formula & symmetry & system & lab value & method & remark & result \\
\hline
ordered ZnSe0.25S0.75 & R3m & - & - & r2SCAN with the gap of HSE06, with independent particles & - & n_max at 532 nm 2.48 \\
lanthanum yttrium carbide (La2YC6) & C2/m & - & - & DFT (r2SCAN) & - & reflectivity difference ΔR between polarisations at λ = 633 nm 10 points \\
BaZr(BO3)2 & R-3c & - & - & MPB, on r2SCAN with the gap of HSE06 & - & lower wavelength bound of a waveguide's anomalous-dispersion regime 610 nm \\
Hf3SiO & Cmcm & - & - & DFT (r2SCAN) & - & E_f -1.52 eV atom⁻¹ \\
K2SiAs2 & Ibam & - & - & DFT (r2SCAN) & - & lattice thermal conductivity along the most conductive direction at 300 K (BTE, r2SCAN) 2.79 W/m-K; proportion of κ_lat remaining with grain-boundary scattering in 50 nm grains at 300 K (r²SCAN meta-GGA) 68.2 % \\
Y3Si5ON9 & Pbcm & - & - & hybrid DFT (HSE06) & - & calculated min. direct gap 4.32 eV \\
lithium niobium oxide (LiNb2O5) & P1 & - & - & Meep, on r2SCAN with the gap of HSE06 & - & polarization extinction ratio (PER) of the wire grid at 365 nm 3.3 dB; TM transmittance of the wire-grid polarizer at 365 nm 87 % \\
ordered In0.5Al0.5Sb & R3m & - & - & DFT (r2SCAN) & - & shear modulus 27 GPa; elastic modulus (E) 68 GPa \\
monoclinic KGdW2O8 & - & - & density = 7.27 g/cm³ (single crystal) & r2SCAN+U & - & density ρ 7.14 g/cm³; E_hull (compound itself excluded from the hull) -42 meV per atom \\
CaIrSn & Pnma & - & - & r2SCAN+rVV10, from the Fermi surface & - & ⟨ω_p⟩ 3.98 eV \\
silver mercury iodide (Ag4HgI6) & Cc & - & - & DFT (r2SCAN) & - & E_f -0.32 eV atom⁻¹ \\
barium tantalum oxide (Ba3Ta2O8) & R-3m & (01-15) face & - & DFT (r2SCAN) & - & E_surf 0.61 J/m^2 \\
stannite CuZn2InS4 & I-42m & - & - & HSE06+D3 & - & magnetic moment 0.00 μB per atom \\
hexagonal PdTe & - & wavelength: 633, thickness: 10 & - & PBEsol, from the optical spectrum & - & Drude plasma energy ħω_p 5.93 eV \\
Bi2SeS2(0001) surface & R-3m & - & - & r2SCAN+rVV10 & - & ionization energy 6.40 eV \\
Er2O2(CN2) & P-3m1 & - & - & optB86b-vdW & - & V/N 13.5 Å³/atom \\
ordered Mg0.25Zn0.75O & Cm & - & - & Meep, on r2SCAN with the gap of HSE06 & - & polarization extinction ratio (PER) of the wire grid at 248 nm 4.6 dB; TM transmittance of the wire-grid polarizer at 248 nm 77 % \\
chalcopyrite ZnSiN2(101) surface & - & - & - & DFT (r2SCAN) & may be polar & E_surf 2.87 J/m^2 \\
InSiTe & R-3m & - & - & hybrid DFT (HSE06) & - & calculated min. direct gap 0.91 eV \\
C49 HfSi2 & Cmcm & - & - & r2SCAN, intrinsic part, bands filled at 300 K & - & r2SCAN spin Hall conductivity with spin polarization parallel to the spin current 82 ħ/e S/cm; spin Hall conductivity σ_SH from the r2SCAN meta-GGA -328 ħ/e S/cm \\
scandium tantalum oxide (ScTa3O9) & P21/m & - & - & DFT (r2SCAN) & - & E_f -3.23 eV atom⁻¹ \\
scandium phosphide (Sc7P3) & P63mc & (10-12) face & - & r2SCAN+rVV10 & - & E_surf 1.49 J/m^2 \\
olivine-type Mg2SnS4(100) surface & - & - & - & r2SCAN+rVV10 & - & E_surf 0.58 J/m^2 \\
intermetallic ScTi & P-6m2 & - & - & DFT (r2SCAN) & - & magnetic moment 0.00 μB per atom \\
hexagonal NbSi2 & - & - & - & DFT (r2SCAN) & - & electron-phonon resistivity at 300 K along the direction of highest conductivity 21.36 micro-ohm cm \\
AlGeO3 & P-31m & - & - & DFT (r2SCAN) & - & ε_∞ 3.32; min. optical phonon freq. (Γ point) 202 cm^-1; highest zone-centre phonon wavenumber with the longitudinal-optical (LO) correction 850 cm^-1 \\
sodium copper selenide (NaCuSe2) & Pnnm & - & - & r2SCAN+rVV10 & - & a-axis lattice thermal conductivity at 300 K (r2SCAN, phonon BTE) 1.29 W/m-K; κ_lat,b (300 K, BTE, r2SCAN) 1.82 W/m-K; lattice thermal conductivity along [001] at 300 K obtained by solving the BTE with r2SCAN force constants 7.44 W/m-K; MFP below which phonons contribute 50% of κ_lat at 300 K (r²SCAN, BTE) 14.7 nm; isotope-pure κ_ph at T = 300 K, averaged over directions (BTE, r2SCAN) 3.56 W/m-K; four-phonon (4ph) share of scattering among the phonons responsible for heat transport at 300 K from the Peierls–Boltzmann equation in r2SCAN 12.7 % \\
scandium indium sulfide (Sc2InS) & P63/mmc & spin-orbit: if heavy & - & DFT (r2SCAN) & - & r2SCAN logarithmically averaged phonon energy ħω_log, with the spin-orbit coupling correction if any 13.8 meV; λ_ep⟨(ħω)²⟩ in r²SCAN, including any correction for spin–orbit coupling 147 meV² \\
potassium lithium telluride (KLiTe) & P4/nmm & - & - & strained cells' stresses (r2SCAN+rVV10) & - & longitudinal elastic modulus (AMSET input) 40 GPa \\
Ti5ON4 & Immm & - & - & DFT (r2SCAN) & - & shear modulus 174 GPa; elastic modulus (E) 432 GPa \\
magnesium hafnium nitride (MgHfN2) & I41/amd & - & - & hybrid DFT (HSE06) & - & lattice thermal conductivity along the a axis at 300 K from the Boltzmann transport equation with HSE06 16.06 W/m-K; b-axis lattice thermal conductivity at 300 K (HSE06, phonon BTE) 16.06 W/m-K; BTE-predicted c-direction phonon thermal conductivity κ_ph at 300 K in HSE06 13.86 W/m-K; Λ_50 at 300 K (phonon BTE, HSE06) 238.1 nm; Tr(κ_L)/3 of the isotope-pure crystal at 300 K from the phonon Boltzmann equation with HSE06 15.60 W/m-K; τ_4ph⁻¹/τ_tot⁻¹ for heat-carrying phonons at T = 300 K (HSE06, Boltzmann equation) 10.5 % \\
lead gold fluoride (PbAu2F8) & P-1 & - & - & hybrid DFT (HSE06) & - & calculated E_gap 2.98 eV \\